Computed values

PBEsol run on Cu3Co11 (P-6m2), substitutional Au on the Co site (site 1 of 6), 3.03% Au finished: density of states within about 0.4 eV of the Fermi level = 0.925 states/eV per atom, spin polarisation near the Fermi level = -51.78 %, net spin moment of the cell = 50.22 μB, largest spin moment on one atom = 1.666 μB
HSE06 run on potassium orthostannate (K4SnO4) (P-1), substitutional Ca on the K site (site 4 of 4), 1 in 16 finished: computed widest gap near the Fermi level = 3.658 eV, computed gap between filled and empty levels = 0.000 eV
r²SCAN run on Rb5H3Cl2 (C2/m) finished: mean electron effective mass = 0.70 m_e
HSE06 run on InSbTe2 (R-3m), (10-10) slab, 6.4 Å film finished: electron affinity = 4.5 eV
HSE06 run on La2CoCuC (P4/mmm) finished: density of states within about 0.4 eV of the Fermi level = 0.423 states/eV per atom
r²SCAN run on MnRh5Se8 (I-4m2), neutral H interstitial, 28-atom cell, from the pure elements (remark: doubtful: it includes the strain energy of another functional's geometry) finished: formation energy = -0.1 eV
r²SCAN run on L12 SnPt3 finished: density of states within about 0.4 eV of the Fermi level = 0.318 states/eV per atom
DD-RSH-CAM run on AlSc3Y2N6 (Pm), neutral Al antisite on the Y site (site 2 of 2), 24-atom cell finished: computed widest gap near the Fermi level = 1.792 eV, computed gap between filled and empty levels = 1.792 eV